Calculated properties

| formula | space group | system | theory | remark | conduction band minimum below the vacuum level [eV] | lab value |
|---|---|---|---|---|---|---|
| CdSn₄Se₅ (110) | I4/mmm | 11.8-Å-thick slab | PBEsol | - | 4.0 | - |
| In₃GaSe₃S | Pm | 2D sheet, 2 monolayers | rVV10 | doubtful | 4.9 | - |
| CsPdBr3 | C2/m | (010) surface, 16.1 Å film | HSE06 | - | 4.3 | - |
| Ga₄AlAs₅ (100) | Imm2 | 4.0-Å-thick slab | PBEsol | - | 3.7 | - |
| LiCl (001) | P4₂/mnm | 11.8-Å-thick slab | r2SCAN | - | 1.2 | - |
| SrZn₂P₂ (112̄0) | P3̄m1 | 4.0-Å-thick slab | HLE16 | - | 2.7 | - |
| Cs2PtF6 | P-3m1 | (11-20) surface, 9.3 Å film | TM | - | 3.5 | - |
| ScTlGeCl6 | P312 | (11-20) surface, 13.4 Å film | HSEsol | - | 3.0 | - |
| CaSn₂S₃ (110) | I4/mmm | 5.7-Å-thick slab | HSE06 | - | 2.3 | - |
| Ga₂Al₃As₃Sb₂ (100) | Imm2 | 4.1-Å-thick slab | HSE06 | - | 3.7 | - |
| CdSn₂S₃ | Imm2 | 2D sheet, 2 monolayers | rVV10 | - | 4.0 | - |
| MgSn₂Sb₂ (100) | Cmc2₁ | 4.7-Å-thick slab | HSE06 | doubtful: this k-mesh is coarse for a metal | 3.7 | - |
| SnGe (101̄0) | P6₃mc | H-passivated thin film, t = 3.7 Å | PBEsol | - | 3.7 | - |
| In₂TeS | - | 2D sheet | N12 | doubtful | 4.5 | - |
| Cu₂InAlS₂Se₂ (100) | C2 | 8.3-Å-thick slab | r2SCAN | - | 3.8 | - |
| Sn₃Se₄ (001) | C2/m | 6.2-Å-thick slab | HISS | - | 3.8 | - |
| AgZn₂GaO₄ (100) | I4̄2m | 9.6-Å-thick slab | HISS | - | 5.6 | - |
| Hg₂InSe (010) | C2/m | 10.2-Å-thick slab | vdW-DF2 | - | 3.9 | - |
| InAs | P42/mnm | (001) surface, 4.3 Å film | HSE06 | - | 3.5 | InAs (cubic, F-43m): electron affinity 4.9 eV |
| CsNaPH | P3m1 | (11-20) surface, 20.3 Å film | r²SCAN+D3(BJ) | - | 1.7 | - |
| fluorite CeO₂ (111) | - | 15.6-Å-thick slab | PBEsol | - | 4.4 | CeO2 (Fm-3m): electron affinity 4 eV (from conduction band minimum versus vacuum) |
| PdGeS₃ | Cmc2₁ | 2D sheet, 3 monolayers | HSE12 | doubtful: the cell may not be fully relaxed | 4.3 | - |
| ScBr3 | - | sheet | sX-LDA | - | 4.0 | - |
| BeAg₂SnS₄ (100) | I4̄2m | 7.9-Å-thick slab | HSE06 | - | 4.2 | - |